Computed values

DD-PBE0 on HSE06 geometries run on wurtzite gallium nitride (#186), arsenic incorporated on the nitrogen sublattice complexed with a gallium monovacancy, charge -2, spin 1/2, about Cs symmetry, nucleus: Ga with 4 N at 1.87 to 1.98 Å, 3.09 Å from the atom with the most spin, mean of 3 alike (remark: the isotropic part lacks core polarization) finished: isotropic ⁶⁹Ga hyperfine coupling a = -17.9 MHz, axial ⁶⁹Ga hyperfine coupling b (A∥ = a + 2b) = 0.44 MHz
HSE06 hybrid DFT run on InGaZnO4 (P2/m), Cr on Ga's site, Ga and Zn ordered in rows, charge 0, spin 3/2, about Cs symmetry, nucleus: Ga with 5 O at 1.90 to 2.14 Å, 3.06 Å from the atom with the most spin (remark: the isotropic part lacks core polarization) finished: isotropic ⁶⁹Ga hyperfine coupling a = 27.6 MHz, axial ⁶⁹Ga hyperfine coupling b (A∥ = a + 2b) = 1.14 MHz
r2SCAN on HSE06 geometries run on beta-gallium oxide, copper incorporated on the gallium sublattice, charge 0, spin 1, on the Ga site with 6 O at a mean 2.00 Å, about Cs symmetry, nucleus: Ga with 6 O at 1.94 to 2.08 Å, 3.07 Å from the atom with the most spin, mean of 2 alike (remark: the isotropic part lacks core polarization; in a test radical the isotropic part was over 25% off the all-electron value) finished: isotropic ⁶⁹Ga hyperfine coupling a = -15.2 MHz, axial ⁶⁹Ga hyperfine coupling b (A∥ = a + 2b) = 0.25 MHz